Computed values

A15 Cr3Ge by DFT-PBEsol (remark: without LO-TO splitting) => ω_max(Γ) 329 cm^-1
double perovskite Sr2AlTaO6 by DFT-PBEsol (remark: without LO-TO splitting) => ω_max(Γ) 858 cm^-1
BaSrZn2Ge2 (space group P-3m1, No. 164) by DFT-PBEsol (remark: without LO-TO splitting) => ω_max(Γ) 204 cm^-1
AgZr2Au3 (space group P4/mmm, No. 123) by PET-OMAD-S (machine-learned potential) (remark: without LO-TO splitting) => ω_max(Γ) 175 cm^-1
Cd3ZnSe4 (space group Amm2, No. 38) by DFT-PBEsol (remark: without LO-TO splitting) => ω_max(Γ) 195 cm^-1
ZnHgTe2 (space group P3m1, No. 156), +3% biaxial strain in the (11-20) plane, other dimensions held by DFT-r2SCAN (remark: without LO-TO splitting) => ω_max(Γ) 164 cm^-1
Pb2HgSnS4 (space group Pmm2, No. 25) by PET-OMAD-S (machine-learned potential) (remark: without LO-TO splitting) => ω_max(Γ) 221 cm^-1
KLa2NbO6 (space group C2/m) by DFT-PBEsol (remark: without LO-TO splitting) => ω_max(Γ) 784 cm^-1
Au2ZnGa2 (space group P-3m1, No. 164), on the lattice of Pt2ZnGa2 by DFT-HSE06 (remark: without LO-TO splitting) => ω_max(Γ) 243 cm^-1
RuPb (space group Pm-3m), on the lattice of RuSn by DFT-HSE06 (remark: without LO-TO splitting) => ω_max(Γ) 176 cm^-1
SrYAl4 (space group F-43m, No. 216), -1% biaxial strain in the (110) plane by DFT-PBEsol (remark: without LO-TO splitting) => ω_max(Γ) 366 cm^-1
TaPd2 (space group Cmcm, No. 63), +1.6% biaxial strain in the (001) plane by DFT-PBEsol (remark: without LO-TO splitting) => ω_max(Γ) 204 cm^-1
SrCoO6Br (space group P312, No. 149), -1% uniaxial strain along [0001] by DFT-PBEsol (remark: without LO-TO splitting) => ω_max(Γ) 699 cm^-1
YNi2Si2 (space group I4/mmm) by DFT-PBEsol (remark: without LO-TO splitting) => ω_max(Γ) 402 cm^-1
Mn2FeIn (space group F-43m, No. 216) by DFT-PBEsol (remark: not the ground state; without LO-TO splitting) => ω_max(Γ) 256 cm^-1
In4GaAs3Sb2 (space group R3m, No. 160) by PET-OMat-S (machine-learned potential) (remark: without LO-TO splitting) => ω_max(Γ) 206 cm^-1